First-principles data

PBEsol gives S migration by the interstitial mechanism in rutile GeO2 [P42/mnm] (path: the lowest for long-range travel along one line, charge +2) (remark: a rival form or path lies close; not checked against measurements) a lowest principal value of the saddle's elastic dipole less the ground state's orientation average (positive if it expands the crystal) of -17.2 eV, a middle principal value of the saddle's elastic dipole less the ground state's orientation average (positive if it expands the crystal) of -6.1 eV and a highest principal value of the saddle's elastic dipole less the ground state's orientation average (positive if it expands the crystal) of 18.5 eV.